Computed values

When tungsten disulfide (WS2) (space group No. 205) (pressure: 1 GPa) is calculated with LAK, the density of states within about 0.4 eV of the Fermi level is 1.006 states/eV per atom.